Computed values

Calculations on the (010) surface of VWAsP (space group Pmn21) (11.4 Å film) with hybrid DFT (HSE06) (remark: doubtful: it includes the strain energy of another functional's geometry) yield a surface energy of 2.19 J/m².

Calculations on the (100) surface plane of strontium manganese carbide (SrMn2C2) (space group I4/mmm) (film thickness 5.3 Å) with SevenNet-l3i5 (machine-learned potential) yield a surface energy of 1.57 J/m².